DFT results

1. HfPt8 [I4/mmm], (100) surface, 8.4 Å film: DFT-HSE06 calculated band gap E_g 0.00 eV
2. Fe2Ir3Zn [P4/mmm], (110)-oriented surface, thickness t = 5.7 Å: DFT-PBEsol magnetic moment per atom 0.86 μB per atom
3. Y6GeTe3Se2 [C2/m]: r2SCAN+SOC (remark: doubtful: it includes the strain energy of another functional's geometry) formation energy -1.72 eV per atom
4. TaVN [P3m1], (11-20)-oriented surface, thickness t = 7.5 Å: DFT-PBEsol surface energy σ 3.15 J/m2
5. MnFe5Co2 [Cmm2], (010) surface, 3.9 Å film: DFT-r2SCAN magnetic moment per atom 2.76 μB per atom
6. YPt2Si [Pnma]: DFT-PBEsol formation energy -1.21 eV per atom
7. Rb3TcO4 [I-42m]: DFT-HSE06 volume per atom 21.7 Å³ per atom
8. Ca2MoN3 [P-1], oxygen-on-nitrogen substitution (O_N) (site 2 of 3), 1 in every 18 substituted: DFT-HSE06 calculated HOMO-LUMO energy gap ΔE_HL 0.000 eV